When NaCaFeF6 (No. 150) is calculated with r²SCAN+U, the size of the Ca NMR quadrupolar coupling C_Q is 0.801 MHz and the highest-frequency Ca NQR line is 0.167 MHz.